crystal, functional, remark, thermochemical threshold energy at 0 K [eV]
the gas-phase dissociative ionization e⁻ + TeCl(NCO) → Te(NCO)⁺ + Cl + 2 e⁻, r2SCAN-D4//ωB97X-D3(BJ), not checked against measurements, 11.19